First-principles data

Formula & Symmetry & System & Functional & Result \\
\hline
Hf$_{2}$NiSi$_{2}$ & C2/m & -1.2% biaxial strain in the (001) plane & PET-OMat-S (machine-learned potential) & strain energy 4.713 meV/atom; average in-plane stress (tensile positive) -4.112 GPa \\
WTi$_{2}$SiC$_{4}$ & P3m1 & - & HSE12s & calculated band gap E$_{g}$ 0.00 eV \\